Sr3HfTiO7 [I4mm], -2% biaxial strain in the (110) plane
functional: DFT-r2SCAN
lattice parameter a: 4.007 angstrom
c-axis lattice parameter: 20.16 angstrom
crystallographic density Dx: 6.172 g/cm^3
mean distance to the closest neighbouring atom: 2.109 angstrom
minimum first-shell distance around Hf: 2.004 angstrom
longest Hf bond length in the first coordination shell: 2.064 angstrom

orthorhombic SiSe₂ [Ibam]
functional: PBE+D3
hole effective mass (harmonic mean over directions): 1.353 m_0

InBi [F-43m]
functional: DFT-r2SCAN
formation enthalpy: -0.08 eV atom⁻¹

Ni₂GeSi [Pmc2₁]
functional: revTPSS
mean density of states in a window of roughly ±0.2 eV centred on EF: 0.299 states/eV per atom

InGaPSb [Pmm2]
functional: PET-MAD-S 1.6 (machine-learned potential)
average volume per atom: 27.1 Å^3/atom

GaAl₂N₃ [Cmc2₁]
functional: DFT-PBEsol
static dielectric constant κ: 9.2

Mn3NiSn2O8 [Imma]
functional: PBE+U
maximum spin magnetic moment on a single atom: 4.600 Bohr magnetons

TaRuZn₂ [Fm-3m]
functional: MACE-MPA-0 (machine-learned potential)
remark: without LO-TO splitting
highest phonon wavenumber at q = 0 (without LO–TO splitting): 210 1/cm